First-principles data

Sr$_{2}$YbRuO$_{6}$ (space group P2$_{1}$/c, monoclinic) by r2SCAN => a-axis electron effective mass 13 m0, electron effective mass along b 15 m0
Ba$_{2}$PuHfN$_{4}$ (space group P4mm, tetragonal) by r2SCAN => in-plane electron effective mass m*$_{ab}$ 1.6 m0, electron effective mass along c 4.0 m0
BaB$_{2}$Se$_{4}$ (space group I4/m, tetragonal) by r2SCAN => in-plane electron effective mass m*$_{ab}$ 1.3 m0, electron effective mass along c 0.98 m0
Tl$_{3}$Pb$_{2}$PaS$_{6}$ (space group C2/m, monoclinic) by r2SCAN+rVV10 => electron effective mass along a direction 8° from [101] 12 m0, electron effective mass along a direction 5° from [10$\bar{1}$] 40 m0, electron effective mass along b 41 m0
Sm$_{4}$N$_{2}$S$_{3}$ (space group C2/m, monoclinic) by r2SCAN => electron effective mass along b 0.46 m0, electron m* at 8° relative to the a axis 2.2 m0, m$_{e}$* (8° from c*) 6.4 m0
CN$_{3}$SO$_{2}$F$_{3}$ (space group P2$_{1}$/c, monoclinic) by r2SCAN+rVV10 => effective electron mass m*$_{e}$ (∥ [101]) 5.3 m0, electron effective mass along b 14 m0, electron effective mass along a direction 17° from [10$\bar{1}$] 19 m0
Cs$_{2}$MoBr$_{5}$Cl (space group Fmm2, orthorhombic) by r2SCAN+U+rVV10 => a-axis electron effective mass 1.3 m0, electron effective mass along c 1.3 m0
C18H10N2O2S2 (space group Cc) by r2SCAN+rVV10 => electron m* at 3° relative to the a axis 3.7 m0, m$_{e}$* (3° from c*) 18 m0
BaAgAs (space group P63/mmc) by r2SCAN+rVV10 => in-plane electron effective mass m*$_{ab}$ 0.090 m0, electron effective mass along c 0.54 m0
C18H16N2O2 (space group P-1) by r2SCAN+rVV10 => electron mass 17° off the c-axis 11 m0, electron eff. mass (18° off the (100) normal) 24 m0, conduction-band effective mass 6° off the ac-plane normal 42 m0
MnO$_{2}$ (space group R$\bar{3}$m, rhombohedral) by r2SCAN+U+rVV10 => in-plane electron effective mass m*$_{ab}$ 0.85 m0, electron effective mass along c 1.4 m0
C$_{2}$H$_{12}$B$_{2}$N$_{2}$ (space group P2$_{1}$/c, monoclinic) by r2SCAN+rVV10 => m$_{e}$* (16° from c*) 1.1 m0, electron m* at 16° relative to the a axis 1.7 m0, electron effective mass along b 2.8 m0
Tl$_{2}$GeBr$_{2}$F$_{2}$ (space group I4/mmm, tetragonal) by r2SCAN => in-plane electron effective mass m*$_{ab}$ 0.59 m0, electron effective mass along c 0.35 m0
K$_{3}$CeU$_{2}$S$_{6}$ (space group C2/m, monoclinic) by r2SCAN+rVV10 => electron effective mass along b 0.29 m0, a-axis electron effective mass 0.29 m0, effective electron mass along c* 0.76 m0
KCu$_{4}$AsS$_{4}$ (space group P2$_{1}$, monoclinic) by r2SCAN => electron effective mass along b 0.97 m0, electron m* at 13° relative to the a axis 1.1 m0, m$_{e}$* (13° from c*) 2.0 m0
KTl2AsCl6 (space group R-3) by r2SCAN+rVV10 => in-plane electron effective mass m*$_{ab}$ 1.6 m0, electron effective mass along c 1.0 m0
BaGa$_{2}$TeO$_{6}$ (space group C2/c, monoclinic) by r2SCAN => electron mass 21° off the c-axis 1.6 m0, electron effective mass along b 2.9 m0, electron effective mass along a direction 5° from [101] 5.5 m0
Sr$_{3}$WO$_{5}$Cl$_{2}$ (space group Cmcm, orthorhombic) by r2SCAN => a-axis electron effective mass 1.4 m0, electron effective mass along c 2.7 m0
MnTi(PO$_{4}$)$_{2}$ (space group R3, rhombohedral) by r2SCAN+U => electron effective mass along c 25 m0
C$_{24}$H$_{20}$Cl$_{2}$N$_{4}$ (space group P$\bar{1}$, triclinic) by r2SCAN+rVV10 => electron mass 6° off the c-axis 1.1 m0, effective mass of electrons at an angle of 8° to the crystallographic b axis 4.7 m0, electron eff. mass (8° off the (100) normal) 10 m0
Ca(BC$_{4}$N$_{4}$)$_{2}$·3H$_{2}$O (space group P$\bar{1}$, triclinic) by r2SCAN+rVV10 => electron m* at 7° relative to the a axis 8.8 m0, conduction-band effective mass 23° off the ac-plane normal 14 m0
Li2YScPd2Sn2 (space group P-4m2) by r2SCAN => in-plane electron effective mass m*$_{ab}$ 0.39 m0, electron effective mass along c 2.1 m0
LiAuC$_{2}$ (space group P$\bar{6}$m2, hexagonal) by r2SCAN => in-plane electron effective mass m*$_{ab}$ 0.31 m0, electron effective mass along c 0.17 m0
SrZnPoO (space group P63mc) by r2SCAN => in-plane electron effective mass m*$_{ab}$ 0.11 m0, electron effective mass along c 0.24 m0